r²SCAN predicts that self-trapped holes (a peroxide at charge +2) in amorphous InGaZnO4 of low density (4.75 g/cm³) (on atoms within a few Å of an O site at the top of the valence band, originally bonded to Zn at 1.85 Å, Zn at 1.91 Å, In at 2.08 Å) (remark: a learned potential made the glass; not checked against measurements, and a related check on crystals missed; a single hole may be bound too weakly; one site in one model; includes a lasting rearrangement of the glass; the holes would rather be in the valence band) has an effective correlation energy U_eff of -0.03 eV.
r²SCAN predicts that interstitial H near the interface of SiO2 on the polar faces of 4H-SiC (2.0 Å into the amorphous SiO2 from interface 2, the C face, (000-1), of 4H-SiC against SiO2, bonded to 1 O at charge +1, bonded to 1 C at charge -1) (remark: one site in one model; the H stays a proton, with its electrons on the stack's own atoms; its depth differs with its charge; the same calculation in HSE06 missed its lab check) has a defect effective U parameter centered on charge state 0 of 0.04 eV.
HSE06 (relaxed in HSE06) predicts that interstitial O2 in an amorphous In–Ga–Zn oxide with atomic ratio In:Ga:Zn = 1:1:2 (site by a void, relaxed structure for q = 0: triplet O2, zero metal coordination on each O) (remark: a learned potential made the glass; not checked against measurements, and a related check on crystals missed; one site in one model; includes a lasting rearrangement of the glass) has an effective correlation energy U_eff of -0.38 eV.
HISS predicts that N on O's site in amorphous In-Ga-Zn oxide (In:Ga:Zn = 2:1:1) (at an O site originally bonded to Ga at 1.87 Å, In at 2.10 Å, In at 2.25 Å) (remark: a learned potential made the glass; not checked against measurements, and a related check on crystals missed; a single hole may be bound too weakly; one site in one model) has an effective correlation energy U_eff of 0.13 eV.
r²SCAN predicts that interstitial O2 in amorphous In-Zn-O (In:Zn = 1:3) (void-adjacent site whose q = 0 configuration is triplet O2 bound end-on to Zn, O–Zn = 2.27 Å, distal O not metal-bound) (remark: a learned potential made the glass; not checked against measurements, and a related check on crystals missed; one site in one model; includes a lasting rearrangement of the glass) has an effective correlation energy U_eff of 0.57 eV.
r²SCAN predicts that an unsaturated bond on a Si atom bonded to three O atoms, close to the interface of SiO2 on Si(001) (3.1 Å from interface 1 on the amorphous SiO2 side) (remark: one site in one model; the same calculation in HSE06 missed its lab check) has a defect effective U parameter centered on charge state 0 of 1.44 eV.